RPBE gives transgranular (lattice) diffusion of Ru in fcc Ir (remark: the same calculation in r2SCAN missed its lab check; not relaxed in its magnetic state) an energy of substitutional Ru paired with an Ir-site vacancy, relative to the lowest-energy Ru state there of 1.57 eV.